Calculations on [Ru(C$_5$H$_8$NO$_4$)(OH)(H$_2$O)$_3$]⁺ dissolved in water (octahedral, doublet, ligand bound by 1 amine N and 1 carboxyl O, protonated at carboxyl O; ligand, in any protonation state: L-glutamate) with ωB97M-V/SMD//B3LYP-D4 with no outer waters yield a Wiberg bond order of the Ru–O(carboxyl) bond of 0.48, a Wiberg bond order of the Ru–N(amine) bond of 0.47, a WBI of the Ru–O(hydroxide) bond of 0.73, a min. Ru–O(aqua) Wiberg bond order (WBO) of 0.25 and a highest Wiberg bond index (WBI) between Ru and a coordinated water molecule of 0.30.